| crystal | space group | system | functional | remark | result |
|---|---|---|---|---|---|
| bare W(110) surface | - | MoO2Cl2 adsorbed on a full inhibitor layer of butylphosphonic acid (bound by BuPO3H2 → PC4H10O3* + ½ H2; 5.4 per nm²), 1.48 nm² cell | r2SCAN+rVV10 | the adsorbed precursor is ionized, so this holds only at about one per cell | nearest-neighbour distance from the molecule's Mo to inhibitor H 2.99 Å; Δz of the precursor's Mo from the undisturbed layer's top heavy atom, positive above it 0.9 Å; net Bader charge of the adsorbed molecule -0.55 e |
| hexagonal InN | - | V_N, charge +3, no free-carrier scattering, averaged over directions | PBEsol (partly with r2SCAN force constants) + T-matrix and Boltzmann transport | the same calculation in r2SCAN missed its lab check on dopants that give free carriers; the defect's scattering is probably a little low; the host's gap nearly or wholly closes in this functional; a lower structure may have been missed; this charge state may not be the stable one | defect concentration n_d that lowers κ_L by 10% at 300 K 2.5e+18 per cm³; defect concentration n_d that lowers κ_L by 50% at 300 K 4e+19 per cm³ |
| o-HfO2 | Pca21 | Si_O defect, on the 4a site with 3 Hf + 1 O neighbours at a mean 2.21 Å, in the growth that favours it most, with chemical potentials relative to the elements of 0 eV for Si and -4.82 eV for O | r2SCAN with HSE06 band edges | not checked against measurements | formation energy at the VBM for charge state +3 -4.87 eV; formation energy at the VBM for charge state +2 -1.82 eV; formation energy at the VBM for charge state +1 2.09 eV; formation energy at the VBM for charge state 0 6.01 eV; formation energy at the VBM for charge state -1 10.65 eV; formation energy at the VBM for charge state -2 15.19 eV |
| an extra Ir atom in organosilicate glass (SiCOH) with two methyl groups to three Si | - | charge +1, mean over cells | HSE06 on r2SCAN geometries | not checked against measurements; the glass is a bond-switching model; a saddle is unconfirmed; a lower path may be missing | barrier to diffuse 10 Å from its lowest-energy site 3.07 eV |
| pristine Cu(111) | - | Cl atom (bonded to 3 Cu of the surface; one of 2 alike) of the adsorbed product of the step MoO2Cl* → MoO2* + Cl* (earlier: MoO2Cl2 dissociates at its bond to Cl), coverage 1.14 per nm² | RPBE ΔSCF on r2SCAN+rVV10 geometries | its lab check passed, but had no case like this; the product may have lower forms | Cl 2p3/2 core-level binding energy relative to E_F (calibrated against one experimental peak) 198.29 eV |
| alpha-Si3N4 | - | Ce_Si defect, on the 6c site with 4 N neighbours at a mean 1.74 Å, with the pure elements as reservoirs | rev-vdW-DF2 with HSE06 band edges | not converged with the cell's size; not checked against measurements | defect formation energy E^f for a mid-gap Fermi level 2.85 eV; lowest-formation-energy charge state at midgap -1 e |
| α-PbO2 phase of TiO2 with 1 silicon in place of titanium per 16 formula units | - | stress-free, space group C2 | HSE06 on r2SCAN+rVV10 geometries | not checked against measurements; the α-PbO2-type cell's phonons weren't tested | calculated E_gap 4.1 eV |
| 4H-SiC | P63mc | interstitial Al, 4H polytype, charge +3, no free-carrier scattering, 1e20 defects/cm³, averaged over directions | HSE06 (partly with r2SCAN force constants) + T-matrix and Boltzmann transport | the same calculation in r2SCAN missed its lab check on dopants that give free carriers; the defect's scattering is probably a little low | κ_L at 200 K 525 W/mK; κ_L at 400 K 193 W/mK; κ_L at 600 K 123 W/mK |
| RuAl | Pm-3m | in tension along [111], other stresses relaxed | r²SCAN | run without spin, though a magnetic state lies lower at the highest stress; past the first instability in r2SCAN | frequency of the softest non-translational phonon mode in a small supercell under 15% tensile strain (negative values denote imaginary modes) -1.48 THz |
| amorphous In2O3 | - | O atom (bonded to 3 In; 2.92 Å from the defect) at interstitial H (charge -1; as a hydroxyl; nearest metals In at 2.7 Å, In at 2.7 Å, In at 2.8 Å, In at 3.0 Å and In at 3.1 Å) | HSE06 on r2SCAN geometries | such values missed their lab check; a learned potential made the glass; it may ionize in a larger cell; metals trap two of the electrons, and in HSE06 such forms are almost never as stable as charge +1 | ¹⁷O C_Q 4.19 MHz |
| amorphous indium gallium zinc oxide with an atomic ratio of In:Ga:Zn = 10:1:1 | - | In atom (bonded to 5 O at 2.03 to 2.23 Å), defect-free, quenched sample 4 | r²SCAN | such values missed their lab check, which had only other elements; a learned potential made the glass | ¹¹⁵In NQCC (C_Q) 82 MHz; η_Q 0.78 |
| Hf(NH)Cl4 adsorbed on Hf/N-terminated HfN(100) | - | - | optB88-vdW//rev-vdW-DF2 | the same calculation in rev-vdW-DF2 missed its lab check; the program warned about an electronic state | formation energy w.r.t. Hf(s) + HCl(g) + NH3(g) + H2(g) -11.70 eV |
| dissociation of adsorbed Pt(CH3) into adsorbed Pt and CH3 on the Si-terminated (011) surface of PtSi (lattice parameters b < a < c) | - | - | harmonic transition-state theory on r2SCAN+rVV10//rev-vdW-DF2 | the same calculation in rev-vdW-DF2 missed its lab check on barriers; the barrier may be too low, as DFT didn't follow the whole path; an earlier saddle may be higher | 200 °C forward rate constant, log10(k/s⁻¹) 8.4; 300 °C forward rate constant, log10(k/s⁻¹) 9.0; 400 °C forward rate constant, log10(k/s⁻¹) 9.4; log10 of the site-normalized backward rate constant in s⁻¹ at unit coverages, 300 °C 4.4 |
| amorphous indium gallium zinc oxide with an atomic ratio of In:Ga:Zn = 4:2:3 | - | Ga atom (bonded to 4 O; 3.76 Å from the defect) at an O vacancy holding one H (charge +1; as H on metal; the missing O was bonded to 2 In and 2 Zn; nearest metals In at 2.0 Å, Zn at 2.2 Å, In at 2.3 Å, Zn at 2.6 Å and In at 3.4 Å) | LAK on r2SCAN geometries | such values missed their lab check; a learned potential made the glass | NQCC C_Q for Ga-71 17.1 MHz |
| [Ru(C3H4N2)(H2O)5]³⁺(aq) ⇌ [Ru(C3H4N2)(OH)(H2O)4]²⁺(aq) + H⁺(aq) | - | ligand, in any protonation state: imidazole | ωB97M-V/SMD//B3LYP-D4 with 12 explicit outer waters | this method missed its lab check; the method's mean absolute error on like measurements is 1.6 log units | pKa (25 °C) -2.8; Δ_rG⦵(25 °C) -15.7 kJ/mol |
| amorphous indium gallium zinc oxide with an atomic ratio of In:Ga:Zn = 1:1:4 | - | Zn atom (bonded to 3 O and 1 H; to 4 O without the defect; 1.77 Å from the defect) at an O vacancy holding one H (charge +1; as H on metal; the missing O was bonded to 1 In, 1 Ga and 2 Zn; nearest metals Ga at 1.9 Å, Zn at 2.0 Å, In at 2.5 Å, Zn at 2.6 Å and Zn at 3.3 Å) | r²SCAN | such values missed their lab check; a learned potential made the glass | C_Q(⁶⁷Zn) 19.3 MHz; η_Q 0.21 |